Compound, Symmetry, System, Method, Remark, Result
a-InGaO (In:Ga = 2:1), -, "In atom (bonded to 5 O and 1 H; to 6 O without the defect; 2.02 Å from the defect) at an O vacancy holding one H (charge +1; as H on metal; the missing O was bonded to 3 In and 1 Ga; nearest metals In at 2.2 Å, In at 2.2 Å, In at 2.2 Å, Ga at 2.3 Å and Ga at 4.0 Å)", LAK on r²SCAN geometries, "such values missed their lab check, which had only other elements; a learned potential made the glass", indium-115 quadrupolar coupling C_Q 140 MHz
monoclinic HfO2, P21/c, "pair made of Nb at the Hf position and an interstitial N atom, charge -1, spin 1/2, about C1 symmetry, nucleus: Hf with 7 O at 2.05 to 2.24 Å, 4.09 Å from the atom with the most spin", hybrid DFT (HSE06), hardly checked against measurements for such a metal; this charge is never the stable one; the isotropic part lacks core polarization, A_iso(¹⁷⁷Hf) 5.74 MHz; dipolar ¹⁷⁷Hf hyperfine coupling constant T (A∥ = a_iso + 2T) 0.54 MHz
sublimation Mn2(C4H14NSi2)4(s) → Mn2(C4H14NSi2)4(g) (C4H14NSi2 has SMILES C[SiH](C)[N-][SiH](C)C), -, 1 formula unit per primitive cell of the P-1 molecular crystal, rev-vdW-DF2, "this method missed its lab check on differences between like compounds; the crystal's bond lengths may be wrong, to judge by measurements; this functional's sublimation energies depend on the pseudopotentials", ΔH_sub(298 K) 165.5 kJ mol⁻¹
"HfO2 in the polar orthorhombic Pca2_1 structure with Al replacing 3.12% and Sc replacing 3.12% of the cations, charge-balanced by vacancies on 1.56% of the O sites", -, "zero stress, single Hf30AlScO63 SQS, single domain, axis 1 ∥ long axis, axis 3 ∥ P (fluorite reference)", DFT (LDA), not checked against measurements, "d33 -3.3 pm/V; d31 -1.0 pm/V; d32 -1.6 pm/V; d15 -0.8 pm/V; d24 7.2 pm/V; d33,f piezo coefficient of a clamped thin film (c-axis direction) -4.22 pm/V"
otherwise clean InN(10-10), -, "reaction NH2* + H* → NH* + H2(g) (elimination from an adsorbed fragment; the group's H leaves with the other site's H, and its N atom bonds to that site) at two bonded surface atoms (In-NH2 and N-H), 1.61 nm² cell", transition-state theory on rev-vdW-DF2//r²SCAN+rVV10, not checked against measurements; a higher saddle may lie on the way; the surface rearranged as it relaxed, "log k (base 10, s⁻¹), 400 °C -13.6; log k (base 10, s⁻¹), 550 °C -8.8; log k (base 10, s⁻¹), 700 °C -5.4"
GaN(10-10) slab with a single H adsorbed on every top-layer N and a single NH2 on every top-layer Ga, -, "band of the free N-H stretch of hydrogen-bonded NH2 bonded to Ga (one mode per cell) at the reacting site after the step N-H* + HfCl4 → N-HfCl3* + HCl, cell covering 1.0 square nanometres", rev-vdW-DF2, the product may have lower forms, mean bond length ⟨r⟩ of the stretching bonds 1.025 angstrom
the reaction Ru(dmpd)2* → Ru(dmpd)* + dmpd* on Ru(10-11), -, "dmpd: 2,4-dimethylpentadienyl", harmonic transition-state theory on r²SCAN+rVV10//rev-vdW-DF2, "the same calculation in rev-vdW-DF2 missed its lab check on barriers; the path may rise further; only an estimate, as no saddle converged", "lg(k_fwd/s⁻¹) at 200 °C 11.9; lg(k_fwd/s⁻¹) at 300 °C 12.1; lg(k_fwd/s⁻¹) at 400 °C 12.2; log10 kb (s⁻¹ per site, unit coverages) at 300 °C -25.5"
monoclinic ZrO2, P21/c, "Ca on Zr's site next to F on O's site, charge 0, spin 1/2, on the O site with 3 Zr at a mean 2.09 Å, about C1 symmetry, nucleus: Ca with 1 F at 2.23 Å and 6 O at 2.26 to 2.40 Å, part of the defect, 2.36 Å from the atom with the most spin", hybrid DFT (HSE06), this charge is never the stable one; the isotropic part lacks core polarization, ⁴³Ca principal hyperfine constant A1 (smallest in magnitude) -8.09 MHz; ⁴³Ca principal hyperfine constant A2 (middle in magnitude) -8.11 MHz; largest principal ⁴³Ca hyperfine interaction constant by absolute value -15.5 MHz
TiN(111)/m-HfO2(001)/TiN(111) stack, -, O atom (bonded to 3 Hf at 2.05 to 2.11 Å; 2.5 Å from the defect's centre; 3.3 Å into the monoclinic HfO2(001) from the electrode's outer plane) at interstitial O (0.9 Å outside the electrode's outer plane) in a stack, DFT (r2SCAN), one small model of the interface, Bader charge on O in the ground state -1.33 e; number of screening electrons drawn onto the core-hole atom in states within roughly 1 eV of the Fermi energy 0.00
H/Si0.5Ge0.5(100)-(2×1) at a coverage of one H on each dimer atom, -, "etch step (*GeH)(*Si)2SiH + Cl2(g) → (*Si)2SiHCl + *GeHCl (Cl2 breaking the Si-Ge dimer bond), reactant geometry at Si: r(Si–H) = 1.49, r(Si–Si) = 2.35 and 2.36, r(Si–Ge) = 2.46 Å, scissile bond 2.46 Å, A_cell = 1.22 nm²", r²SCAN+rVV10, "this method missed its lab check on barriers; a lower path may exist; for an etchant aimed at that atom, though a free one may go elsewhere; one random arrangement of the alloy; the molecule's second half may instead land elsewhere or escape", ΔE‡_rev 3.32 eV
a-InGaZnO (In:Ga:Zn = 4:1:1), -, "O atom (bonded to 1 In and 2 Zn; 2.51 Å from the defect) at interstitial H (charge -1; as H on metal; nearest metals Zn at 1.8 Å, In at 1.8 Å, Zn at 3.2 Å, Ga at 3.4 Å and Ga at 3.7 Å)", HSE06 on r²SCAN geometries, such values missed their lab check; a learned potential made the glass; usually not the lowest form at this charge; includes a lasting rearrangement of the glass, ¹⁷O quadrupole coupling constant (C_Q) 5.09 MHz
surface reaction Hf(HCl)(NH2)Cl2_ads → Hf(NH2)Cl2_ads + HCl_ads at the Hf/N-terminated (100) surface of HfN, -, -, RPBE//rev-vdW-DF2, freeing the products takes more than this barrier; a reactant or product has no intact minimum; further bonds break past the saddle, activation energy (Ea) relative to the adsorbed reactant state 0.22 eV
Al2O3 film on a cation-terminated (001) In0.5Ga0.5As substrate, -, Ga atom (bonded to 2 O at 1.83 to 1.92 Å and 2 As at 2.46 to 2.53 Å; bonded to the added O; 0.6 Å into the In0.5Ga0.5As from the interface) at a Ga dangling bond (backed by two As and one O) with added OH (charge 0; 0.2 Å into the amorphous Al2O3 from the interface) in a stack, hybrid DFT (HSE06), one small model of the interface; the alloy is an ordered stand-in, IAO atomic charge of gallium in the electronic ground state 0.71 e
ZrSi2, Cmcm, "Ca migration by the vacancy mechanism, on Si's site, paired with a vacancy of Si, axes c < a < b, rich limits set by the pure elements or spontaneous vacancies, ignoring other compounds", optB86b-vdW on r²SCAN geometries, the same calculation in r2SCAN missed its lab check; diffusion in real samples may be far faster, "activation energy of diffusion with equilibrium vacancies, Zr-rich 0.68 eV; activation energy of diffusion with equilibrium vacancies, Si-rich 1.68 eV"
clean diamond(001)-2×1, -, "neutral S atom on C's site, 1.01 nm² cell", RPBE//r²SCAN+rVV10, "r2SCAN+rVV10 missed its lab check; a carrier lies partly on the slab's underside; a structure isn't fully relaxed; its electronic state is in doubt; the reference's carrier lies at the surface, so it depends on that one's depth", E(layer 2) − E(layer 9) -5.59 eV
wurtzite GaN with Ca on 8.33% of the cation sites and Si on 8.33% of the cation sites, -, "(0001) film at 0% biaxial strain, one quasi-random Ga40Ca4Si4N48 cell", r²SCAN+rVV10, -, density 5.587 g/cm3; effective polar phonon frequency (⊥ c) 534 cm^-1; effective frequency of polar phonons polarised along c 517 cm^-1